DFT results

Compound & Symmetry & System & Theory & Drude plasma frequency [eV] \\
\hline
Ni6Ga2C & Fm-3m & - & r2SCAN, from the optical spectrum & 4.27 \\
PtBeSi & Pnma & wavelength: 633, thickness: 10 & PBE, from the optical spectrum & 3.22 \\
CaCu2Al3 & P6/mmm & - & r2SCAN, from the optical spectrum & 5.53 \\
BiPtSe & P2_13 & - & r2SCAN, from the optical spectrum & 3.42 \\
CuTiS2 & R3m & - & r2SCAN+rVV10, from the optical spectrum & 3.71 \\
MgAgAl & Pnma & - & r2SCAN, from the optical spectrum & 5.85 \\
LiNiSb & P63/mmc & wavelength: 633, thickness: 10 & PBEsol, from the optical spectrum & 4.95 \\
CaAl4 & I4/mmm & wavelength: 260, thickness: 10 & r2SCAN, from the optical spectrum & 4.62 \\
CuIn2Se4 & I-4 & - & r2SCAN+rVV10, from the optical spectrum & 2.58 \\
Na2TiNiH6 & P4/mmm & - & r2SCAN+rVV10, from the optical spectrum & 3.80 \\
LiInI & C2/m & - & r2SCAN+rVV10, from the optical spectrum & 4.57 \\
Ca3Pt & P6_322 & - & r2SCAN, from the optical spectrum & 1.77 \\
Li2Hg3PbBi4 & P4/mmm & - & r2SCAN, from the optical spectrum & 7.31 \\
ScCuAsP & P4/nmm & - & r2SCAN+rVV10, from the optical spectrum & 5.18 \\
Li5PtBi2 & P-4m2 & wavelength: 633, thickness: 10 & r2SCAN, from the optical spectrum & 3.77 \\
LiHfRh2 & Fm-3m & - & r2SCAN, from the optical spectrum & 5.65 \\
klockmannite CuSe & P6_3/mmc & - & r2SCAN+rVV10, from the optical spectrum & 3.31 \\
Mg3Ag12Cd3Al2 & R-3m & - & r2SCAN, from the optical spectrum & 7.46 \\
PdSbTe & P2_13 & - & r2SCAN, from the optical spectrum & 3.70 \\
TiAl3-type Pd3In & I4/mmm & - & r2SCAN, from the optical spectrum & 5.92 \\
Dy2Sc3S6 & C2/m & - & r2SCAN, from the optical spectrum & 4.31 \\
TaSiTe & P4/nmm & - & r2SCAN+rVV10, from the optical spectrum & 3.42 \\
Hf4C3Cl2 & P-3m1 & - & r2SCAN+rVV10, from the optical spectrum & 3.14 \\
RaAc2Te3S3 & P2_1/m & - & r2SCAN+rVV10, from the optical spectrum & 4.98 \\